| formula | symmetry | case | theory | computed lowest direct bandgap [eV] |
|---|---|---|---|---|
| BaCdOSe | P63mc | +1.5% biaxial strain in the (0001) plane, other dimensions held | DD-PBE0 | 2.825 |
| ScAlN2 | P-4m2 | +2% biaxial strain in the (110) plane | TASK | 4.106 |